Within PBE0-D3(BJ) on r2SCAN+rVV10 geometries, one triplet O2 molecule in TiO2 (amorphous) (remark: not checked against measurements; a learned potential made the glass; the search can miss sites where the gas takes an electron or reacts) is found to have a solution energy at the lowest site (from the free gas, negative if bound, median over 5 cells) of 0.97 eV.